1. ZrS2/GeS bilayer: r2SCAN+rVV10 with HSE06 band edges electron barrier from the lower sheet into the upper -1.65 eV
2. MoTeS/Mo0.25W0.75S2 bilayer: r2SCAN+rVV10 with HSE06 band edges electron barrier from the lower sheet into the upper -0.795 eV
3. WTe2/HfSe2 bilayer: r2SCAN+rVV10 with HSE06 band edges (remark: unreliable, as it has next to no gap) electron barrier from the lower sheet into the upper 1.07 eV
4. MoTeS/MoS2 bilayer: r2SCAN+rVV10 with HSE06 band edges electron barrier from the lower sheet into the upper -0.570 eV
5. ZrS2/WSeS bilayer: r2SCAN+rVV10 with HSE06 band edges electron barrier from the lower sheet into the upper -0.984 eV
6. MoSTe/PtTeSe bilayer: r2SCAN+rVV10 with HSE06 band edges (remark: unreliable, as it has next to no gap) electron barrier from the lower sheet into the upper 1.03 eV
7. PtTeSe on MoSSe: r2SCAN+rVV10 with HSE06 band edges electron barrier from the lower sheet into the upper -0.804 eV
8. MoTeS/MoTe2 bilayer: r2SCAN+rVV10 with HSE06 band edges electron barrier from the lower sheet into the upper -0.885 eV
9. WSSe/PtSe2 bilayer: r2SCAN+rVV10 with HSE06 band edges electron barrier from the lower sheet into the upper 0.725 eV
10. SiH/ZrSeS bilayer: r2SCAN+rVV10 with HSE06 band edges electron barrier from the lower sheet into the upper 2.26 eV
11. SnS2/phosphorene bilayer: r2SCAN+rVV10 with HSE06 band edges (remark: unreliable, as it has next to no gap) electron barrier from the lower sheet into the upper -0.934 eV
12. ZrNBr/MoO3 bilayer: r2SCAN+rVV10 with HSE06 band edges (remark: unreliable, as it has next to no gap) electron barrier from the lower sheet into the upper 1.94 eV
13. CdI2 on SnS2: r2SCAN+rVV10 with HSE06 band edges electron barrier from the lower sheet into the upper 1.37 eV
14. WSe2 on Mo0.5W0.5Te2: r2SCAN+rVV10 with HSE06 band edges electron barrier from the lower sheet into the upper 0.152 eV
15. WTeSe on MoSe2: r2SCAN+rVV10 with HSE06 band edges electron barrier from the lower sheet into the upper -0.0972 eV
16. Mo0.75W0.25Se2 on WS2: r2SCAN+rVV10 with HSE06 band edges electron barrier from the lower sheet into the upper 0.0407 eV
17. WTeS on Mo0.5W0.5Se2: r2SCAN+rVV10 with HSE06 band edges electron barrier from the lower sheet into the upper -0.688 eV
18. Bi2Te2Se/SnS2 bilayer: r2SCAN+rVV10 with HSE06 band edges electron barrier from the lower sheet into the upper -0.149 eV
19. PtS2/Mo0.25W0.75S2 bilayer: r2SCAN+rVV10 with HSE06 band edges electron barrier from the lower sheet into the upper -0.356 eV
20. Mo0.25W0.75S2/PtSSe bilayer: r2SCAN+rVV10 with HSE06 band edges electron barrier from the lower sheet into the upper 0.0166 eV
21. PtSeS on WSSe: r2SCAN+rVV10 with HSE06 band edges electron barrier from the lower sheet into the upper -1.19 eV
22. PtTeSe/WS2 bilayer: r2SCAN+rVV10 with HSE06 band edges electron barrier from the lower sheet into the upper -0.706 eV
23. SnSe2/WSe2 bilayer: r2SCAN+rVV10 with HSE06 band edges electron barrier from the lower sheet into the upper -1.49 eV
24. GaS on PdS2: r2SCAN+rVV10 with HSE06 band edges electron barrier from the lower sheet into the upper 0.434 eV
25. PtTeSe/MoSe2 bilayer: r2SCAN+rVV10 with HSE06 band edges electron barrier from the lower sheet into the upper -0.623 eV